Calculated properties

crystal	space group	theory	remark	E_mix (ref. Cd3Mg2S4Se and Hg3Mg2S4Se, both Imm2) [meV per atom]
Mg2Hg2CdS4Se	Imm2, no. 44	DFT (r2SCAN)	doubtful: the cell and its end members may not have kept one structure	5.261